1. ZrSi2 in No. 63, interstitial P atom (P_i), most stable site: P substituting for Si with the Si atom pushed out, P with 3 Si and 4 Zr neighbours, Si atoms relaxed off their lattice sites, PH3 as P source, H2 released: DFT-r2SCAN (remark: not checked against measurements) solution energy without ZPE correction 2.98 eV, ZPE-corrected solution energy 2.79 eV
2. amorphous In-Ga-Zn-O (In:Ga:Zn = 4:2:3), In atom (neighbours O at 2.14, 2.15, 2.18, 2.23, 2.23 and 2.37 Å; nearest metal Zn at 3.02 Å; 4.8 Å from the defect) at an O vacancy with one H 2.8 Å away (charge 0; as H on metal; the missing O was bonded to 2 In and 1 Ga; the metals nearest to the vacant site are Ga at 1.8 Å, Ga at 2.3 Å, In at 2.4 Å, Zn at 2.5 Å and In at 2.9 Å): DFT-r2SCAN (remark: not checked against measurements; a learned potential made the glass; it may ionize in a larger cell; this method's Ga and In couplings were 30 to 70% too small in two measured radicals; the isotropic part lacks core polarization; this form is never the stable one in HSE06) isotropic part of the ¹¹⁵In hyperfine tensor 107 MHz, principal hyperfine parameter A_ii of ¹¹⁵In (smallest in magnitude) 105 MHz, second-strongest principal hyperfine coupling to the indium-115 nucleus 105 MHz, principal hyperfine parameter A_ii of ¹¹⁵In (largest in magnitude) 112 MHz
3. Al-site Zn near the a-Al2O3/a-InGaZnO4 interface, 2.0 Å from interface 2 in a-Al2O3, coordinated by 4 O: DFT-HSE06 (remark: one site in one model; this method missed its lab check) isotropic hyperfine coupling constant A_iso of the 17O nucleus with the most spin density, charge state 0 -48.4 MHz
4. amorphous Al2O3 with a surface OH density of 7.2 nm⁻², N atom (bonded to 2 C and Ta; one of 3 alike) of intact adsorbed Ta(NtBu)(NEt2)3, θ = 0.45 nm⁻²: r2SCAN+rVV10 (remark: one small patch, and a learned potential made the glass; the surface is metastable, as it has a lower form; at best metastable, as a reacted form is lower) r(N-C) 1.46 Å, r(N-Ta) 2.01 Å, perpendicular height above the outermost heavy atom of the adsorbate-free substrate 4.1 Å
5. monolayer of WS2, one impact of a neutral 25 eV Ar atom, incident along the normal, aimed at a point 0.1 Å from the highest atom, which is S, on a line that passes 0.10 Å from S at the top and 1.73 Å from W 1.6 Å below the top, slab at 0 K: RPBE on r2SCAN geometries (remark: not checked against measurements; one trajectory, not a mean) residual energy change ΔE (relaxed slab and departed species at rest minus unperturbed slab and free projectile) 5.53 eV
6. hydroxylated m-ZrO2(-111) (4.5 μ-OH per nm²), band of the Hf-Cl stretch of Cl bonded to Hf (one mode per cell) at the reacting site before the step O-HfCl3* + H2O → O-HfCl2(OH)* + HCl (earlier: HfCl4 binds at O-H and loses Cl as HCl), cell area 1.3 nm²: DFT-PBEsol (remark: not checked against measurements; less sure, as it couples to atoms that were held) IR intensity per cell with the field normal to the surface 8.5 km/mol
7. zinc-blende AlAs in F-43m, Ti on Al's site, net spin 1 μB at charge 0 and 2 μB at charge -1: DFT-r2SCAN mass-weighted displacement ΔQ between charge states 0 and -1 1.07 amu^½ Å, largest single-atom relaxation between charge states 0 and -1 0.04 Å
8. NiAl in No. 221, migration of the I interstitial, I_Al at rest (Al ejected), p(I2) = 1 bar, infinite dilution, compound formation suppressed: PBEsol + harmonic transition-state theory on rescaled r2SCAN geometries and vibrations (remark: not checked against measurements; the lowest interstitial has a host atom off its site, which may take a high barrier to reach; the small cell strains the interstitial, raising its energy; the small cell strains the saddle, raising its energy; one saddle of the network is mostly a move of host atoms, with an assumed prefactor; reaching this path from the most stable site may cost more) common logarithm of the permeability coefficient in atoms per metre per second at 100 °C -110.4, common logarithm of the permeability coefficient in atoms per metre per second at 400 °C -53.3, common logarithm of the permeability coefficient in atoms per metre per second at 800 °C -26.9
9. the reaction MoH2(NH3)Cp2* → MoH2Cp2* + NH3* on Mo/N-terminated β-Mo2N(001): harmonic transition-state theory on rev-vdW-DF2 (remark: this method missed its lab check on barriers; an adsorbate's ring lies on the surface, and has nearly left its metal; the barrier may be far too high, as the path may not begin at the reactant's lowest pose) decadic logarithm of the forward rate coefficient in s⁻¹ at 200 °C 0.3, decadic logarithm of the forward rate coefficient in s⁻¹ at 300 °C 2.6, decadic logarithm of the forward rate coefficient in s⁻¹ at 400 °C 4.2
10. P42/nmc tetragonal Hf0.5Zr0.5O2, Eu on 6.25% of cation sites, compensating O vacancies on 1.56% of O sites, fully relaxed, single Hf15Zr15Eu2O63 SQS: r2SCAN+rVV10 average bond length of O 2.153 Å
11. gaseous Hf(SiCl3)(NMe2)3, name: tris(dimethylamido)(trichlorosilyl)hafnium: binary-encounter-Bethe (BEB) theory on Hartree-Fock orbitals with an ωB97M-V threshold (remark: not checked against measurements) rate coefficient for ionization by electron impact (Maxwell–Boltzmann distribution, k_BT_e = 2 eV) 1.1e-15 m³/s, rate coefficient for ionization by electron impact (Maxwell–Boltzmann distribution, k_BT_e = 3 eV) 8.3e-15 m³/s, rate coefficient for ionization by electron impact (Maxwell–Boltzmann distribution, k_BT_e = 5 eV) 5.2e-14 m³/s, rate coefficient for ionization by electron impact (Maxwell–Boltzmann distribution, k_BT_e = 10 eV) 2.7e-13 m³/s
12. GaN in P63mc, cleavage through a sheet of interstitial Li in the (10-10) plane, wurtzite structure, 1.51 Li per nm² or 1 per 4 primitive cells of the plane, neutral cell, cut between atomic planes 1.84 Å apart, with Ga and N outermost on both sides: PBEsol on rescaled r2SCAN geometries (remark: not checked against measurements; may be of another magnetic state) W_sep(with Li) − W_sep(pure) per Li atom for rigid cleavage -2.16 eV, maximum traction under rigid separation (estimated at the r2SCAN peak-traction opening) 32.4 GPa, relative change in maximum cleavage stress with respect to the pristine crystal, estimated at the separation where the r²SCAN traction peaks -10.0 %
13. gaseous HfCpBr3, name: tribromo(cyclopentadienyl)hafnium: binary-encounter-Bethe (BEB) theory on G0W0 levels//ωB97X-D3(BJ) (remark: not checked against measurements) electron-impact total ionization cross section (TICS) at 70 eV 28.5 Å², electron-impact total ionization cross section (TICS) at 100 eV 27.0 Å², electron-impact total ionization cross section (TICS) at 200 eV 20.6 Å², electron-impact total ionization cross section (TICS) at 500 eV 11.8 Å², electron-impact total ionization cross section (TICS) at 1000 eV 7.05 Å²
14. Al3Ir in No. 194, isolated 0.46 nm thick (10-10) slab, 4 atomic layers, Al-terminated on both sides, T = 300 K, transport along [1-210]: PBEsol on rescaled r2SCAN geometries (remark: not checked against measurements; partly reconstructed from the ideal cut) ballistic conductance per width G/W at -0.2 eV relative to the Fermi level 3.92 G₀/nm, ballistic conductance per width G/W at -0.1 eV relative to the Fermi level 3.62 G₀/nm, ballistic conductance per width G/W at +0.1 eV relative to the Fermi level 3.52 G₀/nm, ballistic conductance per width G/W at +0.2 eV relative to the Fermi level 3.34 G₀/nm
15. a free-standing (111) film of 6 cation layers cut from polar orthorhombic (Pca21) HfO2, polar axis c, with 1 × (OH⁻ added on the positive face and H⁺ added on the negative face), doped with 2 N for O and 1 O vacancy per 45 Å² cell, dopants in the outermost cation layer at the polarization's negative face: r2SCAN on r2SCAN+rVV10 geometries (remark: not checked against measurements; includes a lasting rearrangement of the host; sensitive to the arrangement of H) dopant-induced shift in the vacuum-level step ΔE_vac (P+ surface minus P− surface) -0.33 eV
16. Si4O5N2/Si(001) stack, O atom (bonded to 2 Si at 1.66 Å with an angle of 175°; 1.5 Å from the defect's centre; 2.6 Å into the amorphous Si4O5N2 from the interface) at an O vacancy with added F (charge -1; 2.1 Å into the amorphous Si4O5N2 from the interface) in a stack: PBEsol ΔSCF on HSE06 geometries (remark: atoms' shifts narrowly missed their lab check; one small model of the interface) defect-induced shift in the O 1s binding energy of the same atom -0.40 eV, O 1s chemical shift due to initial-state effects, relative to the same atom in the defect-free system -0.21 eV, O 1s chemical shift due to final-state effects, relative to the same atom in the defect-free system -0.19 eV